Crystal; Symmetry; Case; Method; Remark; Result; experiment
tetragonal GdC₂(110) slab; -; 10.4 Å slab; r²SCAN+rVV10; "not the ground state; doubtful: it includes the strain energy of another functional's geometry"; surface energy 0.93 J/m2; -
PdPtSe₂S₂; P1̄; -; HSE06 hybrid DFT; doubtful: it includes the strain energy of another functional's geometry; energy of mixing from PdSeS and PtSeS in the P21/c structure -3.580 meV/atom; -
CrNb₂CN₂(010) slab; Imm2; 8.6 Å slab; DFT (PBEsol); -; "density of states within about 0.2 eV of the Fermi level 0.415 states/eV per atom; spin polarisation near the Fermi level -11.24 %; largest spin moment on one atom 1.568 μB"; -
In₃AlGa₂P₂As₄; C222; -; r2SCAN meta-GGA; -; hole mass (harmonic mean over directions) 0.124 m_e; -
γ-Fe₂SiO₄; -; Al_Si, 1 of 4 replaced; DFT-LDA; doubtful; "density of states within about 0.4 eV of the Fermi level 0.463 states/eV per atom; spin polarisation near the Fermi level -70.23 %"; -
CoNiCu(010) slab; Imm2; 7.2 Å slab; DFT (PBEsol); doubtful: it includes the strain energy of another functional's geometry; surface energy 2.79 J/m2; -
RuCo₃Ni₂(110) slab; Pmmm; 4.1 Å slab; PET-OMat-S (machine-learned potential); -; surface energy 2.02 J/m2; -
α-BeCl2; Ibam; -; r²SCAN+D4; -; "calculated widest gap near the Fermi level 7.116 eV; calculated gap between filled and empty levels 7.116 eV"; -
rock-salt TiN; Fm-3m; (110) surface, 5.9 Å film; DFT (PBEsol); -; surface energy 3.06 J/m2; -
MgZn4O5; I-4; neutral O vacancy (next to 4 Zn), 40-atom cell; PBEsol+D3(BJ); -; "calculated widest gap near the Fermi level 1.870 eV; calculated gap between filled and empty levels 1.870 eV"; Zn0.8Mg0.2O (alloy, wurtzite, P63mc): optical gap 3.75 eV (film, 300 K, nominal composition, Mg fraction 0.1725 by EDX, Tauc plot of absorption)
K3TaNb2O9; Amm2; -; DFT (PBEsol); -; "calculated widest gap near the Fermi level 1.901 eV; calculated gap between filled and empty levels 1.901 eV"; -
B1 LiBr(001) slab; -; 13.5 Å slab; DFT-LDA; -; electron affinity 1.79 eV; -
CuO; P4₂/mmc; Cl_O, doped with 6.25% chlorine and biaxially strained by +1% in the (001) plane; revPBE+D3(BJ); -; density of states within about 0.4 eV of the Fermi level 0.591 states/eV per atom; -
HfSSe; P2/m; free-standing 2D crystal, 3-layer slab; r²SCAN+D3(BJ); -; calculated smallest direct gap 1.059 eV; -
GeTe; -; (100) film, about 12 Å thick; DFT-LDA; -; electron affinity 4.01 eV; -
merenskyite (PdTe₂); -; (112̄0) slab, 10.1 Å slab; DFT (PBE); -; work function 4.63 eV; -
alpha-quartz GeO₂; -; Al_Ge, with 16.7% aluminum; optB88-vdW; -; "calculated widest gap near the Fermi level 3.058 eV; calculated gap between filled and empty levels 0.021 eV"; undoped GeO2 (hexagonal, quartz type, P3121): band gap 6.6 eV
RbLuOS; R3m; (11-20) surface, 3.7 Å film; DFT (PBE); -; electron affinity 2.00 eV; -
InScAl4N6; P3m1; neutral Sc-on-Al antisite (site 3 of 4), 36-atom cell; DFT (PBEsol); -; "mean outward shift of the defect site's first shell of neighbours 0.143 Å; largest shift of a host atom 0.161 Å"; -
orthorhombic CaCl₂(001) slab; Pnnm; 6.2 Å slab; r2SCAN meta-GGA; -; electron affinity 1.37 eV; -
MgSiO₃(001) slab; C2/m; 22.2 Å slab; r2SCAN meta-GGA; -; calculated band gap 3.49 eV; bulk MgSiO3 (enstatite, Pbca): band gap 8.8 eV (300 K, normal-incidence specular reflectance)
LiFeAs(100) slab; P4/nmm; 7.5 Å slab; DFT-LDA; doubtful: it includes the strain energy of another functional's geometry; surface energy 1.72 J/m2; -
ordered PbTe₀.₅S₀.₅(110) slab; P4/mmm; 12.6 Å slab; HSE06@PBE; -; electron affinity 3.79 eV; -
GaBP₂; R3m; neutral Va_B, +1.6% equibiaxial strain in (0001) ∥ cubic {111}, supercell size: 28 atoms; DFT (PBE); doubtful: the moment doesn't fit the electron count, so bands are partly filled on this k-mesh; "net spin moment of the cell 0.701 μB; largest spin moment on one atom 0.057 μB"; -